Calculated properties

Experiment gives Zn2GeO4 (R-3) a band gap of 4.68 eV. With HSE06@PBE, we obtain for zinc orthogermanate (Zn$_2$GeO$_4$) in I$\bar{4}$2d a calculated band gap of 3.84 eV.

Calculations on ordered WSn$_{0.2}$Si$_{1.8}$ in Fmm2 with PET-OMat-S (machine-learned potential) yield a B$_0$ of 203 GPa.

Calculations on Ba1 O6 Pb1 Sn2 in P4/mmm with PBEsol yield an electron effective mass m* of 0.23 m0.

Calculations on RuCo2NiSi8 in C2/m (at 12 GPa) with PBEsol yield a calculated band gap of 0.00 eV.

With PBE, we obtain for KNiPS4 in P42/mnm (+1% biaxial strain in the (001) plane) an electron effective mass m* of 1.17 m0.

As measured, GaSb (F-43m) has a bulk modulus of 56 GPa (zincblende). With PBEsol+D3(BJ), we obtain for zinc-blende GaSb in F-43m a B$_0$ of 57 GPa.

With PBEsol, we obtain for indium(II) telluride (InTe) in I4/mcm ((001) in-plane biaxial strain of +2%) a frequency of the lowest Γ-point optical mode (negative values denote imaginary frequencies) of -40.63 1/cm.

Calculations on BaSnO2 in P4mm with LDA yield a cell volume per atom of 17.3 Å³/atom.

Calculations on Si13 Sn1 in R3 with r²SCAN yield a crystal density of 2.731 g/cm³, a mean nearest-neighbor separation of 2.367 Å, a cell length a of 10.32 Å, a c-axis lattice parameter of 9.561 Å and a ⟨d⟩ from the Sn site to its 4 NNs of 2.563 Å.

Calculations on Pb2Sn4S3Se3 in P2/m (+0.8% biaxial strain in the (001) plane) with PBE yield a strain energy of 0.869 meV/atom and an average in-plane normal stress (+ tensile, − compressive) of 0.626 GPa.

With PBEsol, we obtain for Co3 Pd1 in C2/m (spin-unpolarized) a cell length a of 8.238 Å, a length of lattice vector b of 2.526 Å, a c-axis lattice parameter of 4.352 Å, a crystal density of 10.56 g/cm³ and a mean nearest-neighbor separation of 2.424 Å.

Calculations on AgCuNiSn in Pmm2 (-3% uniaxial strain along [001]) with PET-OMat-S (machine-learned potential) yield a strain energy of 3.567 meV/atom and an applied uniaxial stress (σ > 0 for tension) of -2.522 GPa.